First-principles data

crystal & symmetry & theory & result \\
\hline
tetragonal Mn2PdPt & P4/mmm & GGA-PBE & crystallographic density Dx 11.69 g cm⁻³; energy above the convex hull of competing phases -8 meV/atom; cohesive energy (E_coh) 4.65 eV atom⁻¹; density of states at the Fermi energy 0.14 per eV per atom \\
triclinic (PCl3)(POCl3) & P-1 & r²SCAN+D4 & crystallographic density Dx 1.99 g cm⁻³; energy above the convex hull of competing phases 14 meV/atom \\